H-elimination step cyclo[CH(CH₃)CH₂CH₂CH₂CH₂CH₂]* → cyclo[C(CH₃)CH₂CH₂CH₂CH₂CH₂]* + H* on an Mo(110) slab by harmonic transition-state theory on optB88-vdW//rev-vdW-DF2 (remark: the same calculation in rev-vdW-DF2 missed its lab check on barriers) => base-10 logarithm of the forward reaction rate constant in s⁻¹ at 200 °C 3.2, base-10 logarithm of the forward reaction rate constant in s⁻¹ at 300 °C 4.8, base-10 logarithm of the forward reaction rate constant in s⁻¹ at 400 °C 5.9, common logarithm of the rate constant of the back reaction in s⁻¹ per site, at 300 °C and unit coverages 5.4, log10 of the probability of reaction per surface impingement from the gas at 300 °C -4.0
loss of one I atom from adsorbed Al(CH₃)ClI to the surface, forming Al(CH₃)Cl* and I*, on Al-terminated Al₃Ti(110) by harmonic transition-state theory on RPBE//rev-vdW-DF2 => base-10 logarithm of the forward reaction rate constant in s⁻¹ at 200 °C 11.9, base-10 logarithm of the forward reaction rate constant in s⁻¹ at 300 °C 12.0, base-10 logarithm of the forward reaction rate constant in s⁻¹ at 400 °C 12.0, common logarithm of the rate constant of the back reaction in s⁻¹ per site, at 300 °C and unit coverages 11.3, log10 of the probability of reaction per surface impingement from the gas at 300 °C 0.0